DFT results

Compound; Space group; Case; Method; Remark; Average distance from the Al site to its 6 nearest neighbors [Å]
Al₆AsP₂Sb₃; No. 12; -; r2SCAN; -; 2.723
AlNiF6; R-3; on the lattice of CrNiF6; r2SCAN; doubtful: two programs disagree under PBEsol; 1.817
RbAgAlF₆; No. 5; -; r2SCAN; -; 1.819
Al₂Si₂O₇; No. 12; -; HSE06; -; 1.944